Calculated properties

Crystal & Space group & System & Functional & Remark & Result \\
\hline
elementary step RhF$_{6}$* + B* ⟶ RhF$_{5}$* + BF* on B-precovered Rh(111) at 23.8 B per nm² & - & in-plane cell area 1.01 nm² & harmonic transition-state theory on rev-vdW-DF2 & this method missed its lab check on clean surfaces' barriers; the surface itself rearranges; the layer rearranges into a lower form than its reference; an adsorbed state may be short-lived; the layer has a lower arrangement that the search missed; the barrier may be too high, as the path starts above the reactants' lowest state; only an estimate, as no saddle converged; may be too fast, as any rise to the separated fragments isn't counted; further bonds break past the saddle & common logarithm of the rate constant of the forward reaction in s⁻¹ per site, at 200 °C and unit coverages -6.8; common logarithm of the rate constant of the forward reaction in s⁻¹ per site, at 300 °C and unit coverages -3.3; common logarithm of the rate constant of the forward reaction in s⁻¹ per site, at 400 °C and unit coverages -0.8 \\
bare (10-10) surface of GaN & - & ordered monolayer of the thiol C11H22S (R-SH → RS* + H*, R = undec-10-enyl, H* on a surface anion), 2-molecule cell, 2.43 molecules/nm² & r²SCAN+rVV10 on rev-vdW-DF2 geometries & not checked against measurements & average reaction energy per adsorbate (uncoated surface and gas as reference, negative = favourable) -3.67 eV \\
gaseous c-C4H2F6 & - & name: 1,1,2,2,3,3-hexafluorocyclobutane & binary-encounter-Bethe (BEB) theory on G0W0 levels//ωB97X-D3(BJ) & not checked against measurements & ⟨σ$_{ion}$ v⟩ for Maxwellian electrons at kT_e = 2 eV 4.2e-17 m³/s; ⟨σ$_{ion}$ v⟩ for Maxwellian electrons at kT_e = 3 eV 6.3e-16 m³/s; ⟨σ$_{ion}$ v⟩ for Maxwellian electrons at kT_e = 5 eV 7e-15 m³/s; ⟨σ$_{ion}$ v⟩ for Maxwellian electrons at kT_e = 10 eV 5.6e-14 m³/s \\
tetragonal zinc orthostannate & P4$_{1}$22, No. 91 & tantalum at the zinc position, Wyckoff 4a site with 6 O neighbours, mean distance 2.13 Å, under the most favourable growth conditions, Δμ_Ta = -3.92 eV and Δμ_Zn = -0.48 eV relative to the elemental phases & r²SCAN with HSE06 band edges + a polaron self-interaction correction & a lower state may be missing; not checked against measurements & formation energy in the +2 charge state with the Fermi level at the valence band maximum -3.80 eV \\
Ga-Zn-O in the amorphous phase (Ga:Zn at. ratio 1:2) & - & O atom (bonded to 1 Ga and 2 Zn; to 1 Ga and 3 Zn without the defect; 1.42 Å from the defect) at interstitial H (charge -1; as a hydroxyl; nearest metals Zn at 2.2 Å, Zn at 2.4 Å, Zn at 2.4 Å, Zn at 2.5 Å and Zn at 2.6 Å) & LAK on r²SCAN geometries & such values missed their lab check; a learned potential made the glass; metals trap two of the electrons, and in HSE06 such forms are almost never as stable as charge +1; includes a lasting rearrangement of the glass; the sign means little, as η is near 1 & ¹⁷O quadrupole coupling constant (C_Q) -3.52 MHz \\
α-cristobalite SiO2(101) with 4.9 single silanols per nm² & - & band of the O-H stretch of hydrogen-bonded OH bonded to Si (2 modes per cell) at the reacting site after the step O-MoCl4* + N2H4 → O-MoCl3(NHNH2)* + HCl (earlier: MoCl5 binds at O-H and loses Cl as HCl), 1.6 nm² cell & PBEsol & the product may have lower forms & average interatomic distance in the bonds that stretch 0.990 Å \\
amorphous mixed oxide of indium, gallium and zinc in the atomic proportions 1:1:2 & - & Ga atom (bonded to 4 O; 3.00 Å from the defect) at interstitial H (charge -1; as H on metal; nearest metals Zn at 1.6 Å, In at 1.9 Å, Ga at 2.5 Å, Ga at 3.0 Å and Ga at 3.4 Å) & r2SCAN & such values missed their lab check; a learned potential made the glass; usually not the lowest form at this charge; includes a lasting rearrangement of the glass & ⁷¹Ga quadrupolar coupling constant C_Q 13.9 MHz; asymmetry η$_{Q}$ of the quadrupole coupling tensor 0.70 \\
RuAl & Pm-3m & randomly placed Al vacancies, 11.8 per 100 lattice sites, or 24% of the Al sites, begun with parallel moments, atoms at rest, averaged over directions, two spin channels in parallel & PBEsol + Kubo-Greenwood & spin mixing could raise it; relaxed without spin & residual (zero-temperature) resistivity 75.5 μΩ cm; ratio of residual resistivity ρ$_{0}$ to defect content 6.4 μΩ cm per % of sites \\
amorphous Al$_{2}$O$_{3}$ on an amorphous InGaZnO$_{4}$ substrate & - & added N atom (bonded to 2 O at 1.31 to 1.33 Å and 1 In at 2.17 Å; 1.5 Å into the amorphous Al2O3 from the interface) at an O vacancy with added N (charge +4; spin moment 1 μB; 1.5 Å into the amorphous Al2O3 from the interface) in a stack & HSE06 & one small model of the interface; includes a wider rearrangement of the stack; an unsure alignment; atoms move off their sites & ground-state IAO charge of N 0.13 e \\
amorphous mixed oxide of indium, gallium and zinc in the atomic proportions 2:1:2 & - & O atom (bonded to 2 In and 1 Ga; 2.91 Å from the defect) at interstitial H (charge -1; as a hydroxyl; nearest metals In at 2.6 Å, In at 2.7 Å, Ga at 2.7 Å, In at 2.8 Å and In at 3.0 Å) & r2SCAN & not checked against measurements; a learned potential made the glass; it may ionize in a larger cell; metals trap two of the electrons, and in HSE06 such forms are almost never as stable as charge +1; includes a lasting rearrangement of the glass; without the cell's charged background, about 0.2 eV higher per unit of positive charge; with the core hole its sign may differ & initial-state O 1s core-level shift (CLS) from the mean O binding energy in the defect-free film 0.00 eV; O 1s binding energy shift in the initial-state approximation, relative to the same atom without the defect 0.40 eV \\
reaction SiH3N(CH3)2* → N(CH3)2* + SiH3* on Ru/Si-terminated CsCl-type RuSi(110) precovered with 7.2 Cl per nm² & - & in-plane cell area 0.97 nm² & rev-vdW-DF2 & this method missed its lab check on clean surfaces' barriers; the surface itself rearranges; the layer rearranges into a higher form than its reference, and a lower one may exist; the barrier may be too high, as the path starts above the reactants' lowest state; only an estimate, as no saddle converged & E$_{a}$ from the adsorbed reactant 2.85 eV \\
bare W(110) & - & N atom (bonded to 2 C and Hf, and to W of the surface; one of 3 alike) of intact adsorbed Hf(NEtMe)4, coverage 0.67 per nm² & r²SCAN on r²SCAN+rVV10 geometries & - & net Bader charge of the nitrogen atom in the ground state -1.28 e; QTAIM charge of N in the presence of the core hole, including the hole's charge -1.21 e; extra electrons in the adsorbate's Bader volumes with the core hole relative to the ground state (overestimate of charge transfer) 0.59; full span of initial-state N 1s XPS shifts within the set of like atoms (highest − lowest) 0.23 eV \\